## beta-MoGe2 (I4/mmm), -0.8% uniaxial strain along [001]
OFR2 results
density of states within about 0.2 eV of the Fermi level: 0.181 states/eV per atom
mean Fermi velocity: 4.000 10⁵ m/s
energy relative to the unstrained cell: 0.896 meV/atom
uniaxial stress, positive in tension: -2.714 GPa

## V5Au (Cmmm)
vdW-DF results
density of states within about 0.2 eV of the Fermi level: 1.014 states/eV per atom

## Sr2NbO4 (I4/mmm), at a pressure of 5 GPa
TM results
density of states within about 0.2 eV of the Fermi level: 0.402 states/eV per atom

## NbW6 (R-3m)
PBEsol results
density of states within about 0.2 eV of the Fermi level: 0.403 states/eV per atom
shear modulus (Hill average): 147.7 GPa
Young's modulus (Hill average): 381.2 GPa
elastic constant C11: 493.8 GPa
elastic constant C12: 201.4 GPa
elastic constant C13: 214.8 GPa

## TaNb2Rh3 (P4/mmm)
PBEsol results
density of states within about 0.2 eV of the Fermi level: 0.793 states/eV per atom
shear modulus (Hill average): 89.15 GPa
Young's modulus (Hill average): 238.9 GPa
elastic constant C11: 400.3 GPa
elastic constant C12: 146.9 GPa
elastic constant C13: 183.9 GPa

## TaHfVN3 (P-6)
PBEsol results
density of states within about 0.2 eV of the Fermi level: 0.345 states/eV per atom
shear modulus (Hill average): 156.5 GPa
Young's modulus (Hill average): 395.6 GPa
elastic constant C11: 483.4 GPa
elastic constant C12: 206.4 GPa
elastic constant C13: 125.3 GPa

## La2RuLi3 (R-3m), using the La2RuZn3 cell parameters
LDA results
density of states within about 0.2 eV of the Fermi level: 0.708 states/eV per atom

## YAu4CuGa2 (P4/mmm)
MS0 results
density of states within about 0.2 eV of the Fermi level: 0.361 states/eV per atom

## YScAuAg (F-43m)
optB88-vdW results
density of states within about 0.2 eV of the Fermi level: 0.747 states/eV per atom
mean Fermi velocity: 3.846 10⁵ m/s

## ZrIn2Ga (I4/mmm)
LDA results
density of states within about 0.2 eV of the Fermi level: 0.291 states/eV per atom
mean Fermi velocity: 7.368 10⁵ m/s

## AuSn (P21/m)
MS0 results
density of states within about 0.2 eV of the Fermi level: 0.409 states/eV per atom
mean Fermi velocity: 9.937 10⁵ m/s

## LaSnC (P4/nmm)
PBEsol results
density of states within about 0.2 eV of the Fermi level: 0.638 states/eV per atom
Drude plasma energy (mean over directions): 5.100 eV
Drude plasma energy (in the basal plane): 5.854 eV
Drude plasma energy (along c): 3.079 eV
resistivity times mean free path, ρλ (mean over directions): 12.23 10⁻¹⁶ Ω m²
resistivity times mean free path, ρλ (in the basal plane): 9.619 10⁻¹⁶ Ω m²